r2SCAN+SOC gives a neutral B interstitial defect in InPd₅ (R32, #155) (24-atom supercell) a density of states within about 0.4 eV of the Fermi energy of 0.565 states/eV per atom. r2SCAN-L gives Ag₃CuSb₄ (Cm, #8) a density of states within about 0.4 eV of the Fermi energy of 0.438 states/eV per atom. r²SCAN gives Li substituting for Ti in Ti2C (I41/amd) (1 in 16) a density of states within about 0.4 eV of the Fermi energy of 0.569 states/eV per atom. r2SCAN+SOC gives a Bi-on-Sn substitution (site 1 of 4) in ordered Sn₀.₄Ge₀.₆ (Cm, #8) (sublattice concentration 1/12) a density of states within about 0.4 eV of the Fermi energy of 0.157 states/eV per atom. HSE gives an Ag-on-Au substitution in Al₂AuZr₂ (P4/mbm, #127) (sublattice concentration 1/8) a density of states within about 0.4 eV of the Fermi energy of 0.301 states/eV per atom. HSEsol predicts that a Mo-on-Ir substitution in L10 IrV (P4/mmm, #123) (sublattice concentration 1/16) has a density of states within about 0.4 eV of the Fermi energy of 0.527 states/eV per atom. GAM gives a neutral In vacancy in Cu6InSi (Pmm2) (32-atom cell) a density of states within about 0.4 eV of the Fermi energy of 0.305 states/eV per atom. HSE gives CdMgSSe (P4/mmm, #123) a density of states within about 0.4 eV of the Fermi energy of 0.025 states/eV per atom. GGA-PBEsol gives FeGa₂Se₄ (I4̄2m, #121) a density of states within about 0.4 eV of the Fermi energy of 0.382 states/eV per atom, a spin polarization around the Fermi energy of -83.45 % and a largest atomic spin magnetic moment of 3.164 Bohr magnetons. HSE predicts that a neutral Tl-on-Pt antisite (11-fold site) in Pt5TlP (P4/mmm) (28-atom cell) has a density of states within about 0.4 eV of the Fermi energy of 0.256 states/eV per atom. GFN1-xTB (tight binding) gives N substituting for C in Ge6Si3C (I-4m2) (1 in 5) a density of states within about 0.4 eV of the Fermi energy of 0.153 states/eV per atom. AM05 predicts that the neutral C self-interstitial in C₂MoTa₃ (P3m1, #156) (24-atom supercell) has a density of states within about 0.4 eV of the Fermi energy of 0.361 states/eV per atom. r2SCAN+D3(BJ)-ATM gives HfMo₄N₄Ti₃ (I4mm, #107) a density of states within about 0.4 eV of the Fermi energy of 0.495 states/eV per atom and a formation energy referenced to the P4/nmm phases of HfMoN and TiMoN of 16.35 meV per atom. r²SCAN gives delta-Al₃Ni₂ a density of states within about 0.4 eV of the Fermi energy of 0.257 states/eV per atom. HSE predicts that a Cu-on-Fe substitution in CoFeMn₂ (Pmm2, #25) (sublattice concentration 1/8) has a density of states within about 0.4 eV of the Fermi energy of 0.688 states/eV per atom. r²SCAN gives In substituting for Sn in U2Ir2Sn (P4/mbm) (25% In) a density of states within about 0.4 eV of the Fermi energy of 1.271 states/eV per atom, a spin polarization around the Fermi energy of 49.29 % and a largest atomic spin magnetic moment of 1.776 Bohr magnetons.